DFT results

crystal	symmetry	case	theory	remark	result
ordered Cd₀.₅Zn₀.₅Te	R3m, no. 160	V_{Te}, Wyckoff position 3a (0, 0, 0.62)	HSE06	-	transition level ε(2+/0) measured from the VBM 0.54 eV; transition level ε(2+/0) measured down from the CBM 1.15 eV; transition level ε(0/2−) measured from the VBM 1.67 eV; transition level ε(0/2−) measured down from the CBM 0.01 eV
IGZO	P2/m, no. 10	Fᵢ-Sn_{Ga} complex, ordered alloy	HSE06	F_i can rearrange into a lower defect	pairing energy for p-type limit, E_F = E_v (energy released on pairing) 0.12 eV; pairing energy for E_F = E_v + E_g/2 (energy released on pairing) 0.88 eV; pairing energy for n-type limit, E_F = E_c (energy released on pairing) 0.88 eV; pairing energy for neutral pair from neutral constituents (energy released on pairing) 2.96 eV
rutile palladium dioxide	-	-	r²SCAN	-	V/N 10.7 Å³/atom
AgInGeTe₄	I4̄, no. 82	Ag_{In}	r²SCAN+rVV10 with HSE06 band edges	further charges may be stable	unpaired electron count at charge 0 0.00; unpaired electron count at charge -1 1; unpaired electron count at charge -2 0.00
Ba₂B₄Se₁₃	P2₁/c, no. 14	As_{Se}, crystallographic site 4e, x/a = 0.04, y/b = 0.15, z/c = 0.84	r²SCAN with HSE06 band edges	-	unpaired electron count at charge +1 0.00; unpaired electron count at charge 0 1; unpaired electron count at charge -1 0.00
CdZnSe2	P3m1	Zn vacancy	r²SCAN+rVV10 with HSE06 band edges	-	photoluminescence linewidth at 300 K for recombination of a conduction-band electron with the defect in charge state -1 0.34 eV
corundum aluminum oxide	-	Zrᵢ migration, 2+ charge state	HSE06	r2SCAN's value in the smaller cell, where this and the later corrections are taken, differs from the larger cell's by 0.22 eV; this method missed its lab check	[0 0 1] migration barrier 2.86 eV
LaRhO3	Pnma	(010) surface, ending in half a plane of Rh over O	r²SCAN	-	lowest empty surface level below the bottom of the conduction band 0.29 eV; mean in-plane tensile surface stress -0.1 N/m